Computed values

Hf0.5Zr0.5O2 + 6.25 at.% Ce (cation basis), orthorhombic Pbca, antipolar, -1% biaxial strain relative to the polar phase's (111) plane, lowest-energy orientation for this phase, one Hf15Zr15Ce2O64 SQS cell by PBEsol (remark: not checked against measurements) -> smallest of the three pseudocubic lattice parameters 5.028 Å, second-longest pseudocubic lattice parameter 5.065 Å, longest pseudocubic lattice constant 5.230 Å
Si surface vacancy on C40 TaSi2(10-10) (Si-terminated), surface reconstructed within the as-cleaved cell, lowest-energy structure found by r2SCAN (remark: not checked against measurements; a lower form of the defect may exist; this form of the face wouldn't be stable in equilibrium) -> effective formation energy (stoichiometric bulk reference, 300 °C) 0.27 eV
interstitial H in a stack with an a-HfO2 dielectric and Pt(111) top and bottom electrodes, interface 1, 3.0 Å on the electrode side, density per area 9.9×10¹³ cm⁻² by PBEsol (remark: one site in one model) -> Q_Bader(H) -0.01 e
C2H3N3 binding to [Hg(H2O)6]²⁺ in water (giving [Hg(C2H3N3)(H2O)5]²⁺ + H2O), ligand, in any protonation state: 1,2,4-triazole by ωB97M-V/SMD//B3LYP-D4 with 12 explicit outer waters (remark: this method missed its lab check; the method's mean absolute error on like measurements is 1.8 log units) -> lg K for complex formation at 25 °C 4.5, ΔG°_rxn(25 °C) -25.8 kJ mol⁻¹
gas-phase reaction AlCl2(NiPr2) → AlHCl2 + iPrN=CMe2 by r²SCAN-D4//PBE0-D3(BJ) (remark: not checked against measurements; the saddle lies below the separated products) -> single-step enthalpy barrier at 298 K 105.7 kJ mol⁻¹
bare RuAl(110), Cl atom (bonded to Al and 2 Ru of the surface) of reacted HfCl4 (split into Cl3Hf (on Al and Ru) and Cl (on Al and Ru)), coverage 1.00 per nm² by r²SCAN on r²SCAN+rVV10 geometries (remark: other products may be lower) -> Bader charge on Cl in the ground state -0.64 e, Bader charge on Cl in the core-hole state, including the charge of the hole -0.12 e, gain in QTAIM electron population of the adsorbate due to the core hole (exaggerates the charge transfer) 0.54
indium gallium zinc oxide (ZnInGaO4) in R3m, Mg incorporated on the In sublattice, ordered cell, q = +1, no phonon-electron scattering, n_def = 1e20 cm⁻³, isotropic average by HSE06 (partly with r²SCAN force constants) + T-matrix and Boltzmann transport (remark: the same calculation in r2SCAN missed its lab check on dopants that give free carriers; the defect's scattering is probably a little low; the real, disordered material conducts heat much less well) -> lattice contribution to the thermal conductivity at 200 K 29.8 W/m·K, lattice contribution to the thermal conductivity at 400 K 14.3 W/m·K, lattice contribution to the thermal conductivity at 600 K 9.57 W/m·K
gas-phase dissociation BCl2(OMe) → BCl2 + OCH3 by PBE0-D3(BJ)//ωB97X-D3(BJ) (remark: not checked against measurements) -> bond dissociation energy at 0 K 5.57 eV